bare (0001) surface of β-Si3N4, etch step CH3F(g) → CH3 (on 1 N) + F (on 1 Si) (CH3F breaking its C-F bond), 1.50 nm² surface cell / r²SCAN+rVV10 (remark: the surface is metastable, as it has a lower form) / highest occupied level of the slab (before the step, relative to vacuum) -6.21 eV / lowest unoccupied level of the slab (before the step, relative to vacuum) -3.33 eV / change in the cell's outward dipole (at the transition state, from the surface before the step) 0.45 e Å
α-cristobalite SiO2(101) with 4.9 single silanols per nm², reaction O-SiH3* + NH2 → O-SiH2* + NH3 (hydrogen abstraction by a radical; following O-H* + SiH3(NiPr2) → O-SiH3* + HNiPr2; the grafted Si is bonded to one O of the surface), 1.63 nm² cell / r²SCAN+rVV10 / highest occupied level of the slab (before the step, relative to vacuum) -8.12 eV / lowest unoccupied level of the slab (before the step, relative to vacuum) -1.52 eV / change in the cell's outward dipole (at the transition state, from the surface before the step) 0.32 e Å
H-terminated Si(111) (one H per surface Si atom), etch step (*Si)SiH2Cl + HCl(g) → *SiH + SiH2Cl2(g) (HCl breaking the last Si-Si back bond), 1.15 nm² surface cell / r²SCAN+rVV10 (remark: its k-points omit Γ, so the gap may be too wide) / highest occupied level of the slab (before the step, relative to vacuum) -5.23 eV / lowest unoccupied level of the slab (before the step, relative to vacuum) -3.80 eV / highest occupied level of the slab (after the step, with any gaseous product gone, relative to vacuum) -5.05 eV
Si0.5Ge0.5(100)-(2×1), with one H on each dimer atom, etch step (*GeH)(*Si)2SiH + HF(g) → (*GeH)(*Si)SiHF + *SiH (HF breaking the Si-Si back bond), at the Si that starts bonded to H at 1.49, Si at 2.35, Si at 2.36 and Ge at 2.46 Å, whose 2.36 Å bond breaks, 1.22 nm² cell / r²SCAN+rVV10 (remark: its k-points omit Γ, so the gap may be too wide; one random arrangement of the alloy) / highest occupied level of the slab (before the step, relative to vacuum) -5.06 eV / lowest unoccupied level of the slab (before the step, relative to vacuum) -3.38 eV
aminated monoclinic HfO2(001), with 3.8 bridging NH2 and 3.8 bridging OH per nm², after replacing 2.8 NH2 per nm² by Br, 1.05 nm² cell / HSE06//r²SCAN+rVV10 (remark: the starting surface has a lower form) / highest occupied level of the slab (relative to vacuum) -7.53 eV / lowest unoccupied level of the slab (relative to vacuum) -2.57 eV